Crystal  System  Functional  Remark  Vacuum level step across the film (positive-polarization side minus negative-polarization side) [eV]
a free-standing (101) film of 8 cation layers cut from polar orthorhombic (Pca21) Hf0.5Zr0.5O2  polar axis c, Hf and Zr in alternate planes, with 3 H2O taken up on each face and 1 × (H⁺ taken off on the positive face and H⁺ added on the negative face) per 37 Å² cell  r2SCAN on r2SCAN+rVV10 geometries  not checked against measurements; sensitive to the arrangement of H  0.01